Calculated properties

NbYbEu₂O₆ (space group P2₁/c) was studied in r2SCAN meta-GGA, where its ⟨q_Bader⟩(Eu) equals 1.73 e, its ⟨q_Bader⟩(Yb) equals 1.91 e, its ⟨q_Bader⟩(Nb) equals 2.81 e and its ⟨q_Bader⟩(O) equals -1.36 e. Within r2SCAN+rVV10, Sr3In4Bi4 (space group Immm) is found to have a ⟨q_Bader⟩(Sr) of 1.40 e, a ⟨q_Bader⟩(In) of -0.01 e and a ⟨q_Bader⟩(Bi) of -1.04 e. Sc₆AtO₁₂ (space group R3̄) was studied in r2SCAN meta-GGA, where its ⟨q_Bader⟩(Sc) equals 2.12 e, its ⟨q_Bader⟩(At) equals 3.04 e and its ⟨q_Bader⟩(O) equals -1.31 e. Ni₄CrSc (space group F4̄3m) was studied in r2SCAN meta-GGA, where its ⟨q_Bader⟩(Sc) equals 1.56 e, its ⟨q_Bader⟩(Cr) equals 0.60 e and its ⟨q_Bader⟩(Ni) equals -0.54 e. Within r2SCAN meta-GGA, Ga₂Pt₄Sr (space group P4₂/mnm) is found to have a ⟨q_Bader⟩(Sr) of 1.41 e, a ⟨q_Bader⟩(Pt) of -0.67 e and a ⟨q_Bader⟩(Ga) of 0.63 e. Al₆Zn₅Ag (space group Cmmm) was studied in r2SCAN meta-GGA, where its ⟨q_Bader⟩(Ag) equals -0.96 e, its ⟨q_Bader⟩(Zn) equals -0.40 e and its ⟨q_Bader⟩(Al) equals 0.50 e. Zn₄IrNi₂ (space group I4/mmm) was studied in r2SCAN meta-GGA, where its ⟨q_Bader⟩(Ni) equals -0.17 e, its ⟨q_Bader⟩(Ir) equals -1.05 e and its ⟨q_Bader⟩(Zn) equals 0.35 e. Within r2SCAN meta-GGA, Yb₂OS₂ (space group P2₁/c) is found to have a ⟨q_Bader⟩(Yb) of 1.96 e, a ⟨q_Bader⟩(O) of -1.39 e and a ⟨q_Bader⟩(S) of -1.26 e.